Simulation summary

With LAK, we obtain for a neutral Ga-site vacancy (VGa) in ordered Ga0.5Al1.5O3 (space group R3) (supercell size: 40 atoms, reference: pure elements) (remark: doubtful: it includes the strain energy of another functional's geometry) an E_form of 9.37 eV.